Calculated properties

K3Gd(BH4)6 in P21/c by HSE06 -> calculated minimum direct band gap 6.27 eV
Li2NiF4 in Imma by HSE06 -> calculated minimum direct band gap 6.43 eV
Y3Fe4CmO12 in Pm by HSE06 -> calculated minimum direct band gap 3.64 eV, calculated energy gap including spin-orbit interaction 3.15 eV
K2NiRh2O6 in C2/m by HSE06 -> calculated minimum direct band gap 1.26 eV
Ba2 Cr1 H7 in C2/c by HSE06 -> calculated minimum direct band gap 4.23 eV
Ba1 Np1 O6 Tb1 in P-31c by HSE06 (remark: 4f levels left out) -> calculated minimum direct band gap 3.23 eV, calculated energy gap including spin-orbit interaction 2.85 eV, calculated smallest same-k valence-to-conduction gap with SOC 2.88 eV
Ni1 O9 P3 in P-1 by r2SCAN+U -> calculated minimum direct band gap 0.64 eV
O6 Po1 Sb1 Ti1 in P312 by HSE06 -> calculated minimum direct band gap 0.58 eV
C15H19NO3S in P-1 by HSE06 -> calculated minimum direct band gap 4.76 eV, calculated energy gap including spin-orbit interaction 4.76 eV
Nb4 Pt5 Sn5 in I-4 by HSE06 -> calculated minimum direct band gap 1.67 eV, calculated energy gap including spin-orbit interaction 1.31 eV, calculated smallest same-k valence-to-conduction gap with SOC 1.64 eV
Ba1 Bi2 Cd1 Mg1 in P3m1 by HSE06 -> calculated minimum direct band gap 0.25 eV, calculated energy gap including spin-orbit interaction 0.00 eV
La1 Sn1 Te3 in C2/m by HSE06 -> calculated minimum direct band gap 0.52 eV, calculated energy gap including spin-orbit interaction 0.31 eV, calculated smallest same-k valence-to-conduction gap with SOC 0.48 eV